Computed values

compound & case & method & remark & core-level Sb 3d5/2 binding energy (from the vacuum level of the adsorbate-free surface, calibrated to one measured line) [eV] \\
\hline
β-Si3N4(0001) with 6.0 NH2 and 6.0 NH per nm² & Sb atom (in Cl2Sb; bonded to 2 Cl, and to N of the surface) of the adsorbed product of the step N-H* + SbCl3 → N-SbCl2* + HCl, coverage 0.67 per nm² & PBEsol ΔSCF on r2SCAN+rVV10 geometries & its lab check passed, but had no case like this; its calibration, in a metal, may not carry over; the product may have lower forms; less sure, as electrons probably drifted into a level that the hole pulls down & 534.68 \\
α-cristobalite SiO₂ (101) with silanol number α_OH = 4.9 nm⁻² (single silanols) & Sb atom (in ClSb; bonded to Cl, and to O of the surface) of the adsorbed product of the step O-SbCl2* + H → O-SbCl* + HCl (earlier: SbCl3 binds at O-H and loses Cl as HCl), coverage 0.61 per nm² & PBEsol ΔSCF on r2SCAN+rVV10 geometries & its lab check passed, but had no case like this; its calibration, in a metal, may not carry over; the product may have lower forms; less sure, as electrons probably drifted into a level that the hole pulls down; about the mean of a spin-split line & 536.15 \\